Calculated properties

crystal; space group; case; method; remark; result
hexagonal CsDyS2; P63/mmc; -; r²SCAN; -; magnetic moment 1.25 μB per atom
Co4P4SeS3; R3; -1.2% biaxial strain in the (10-10) plane; r²SCAN; without LO-TO splitting; ω_max(Γ) 481 1/cm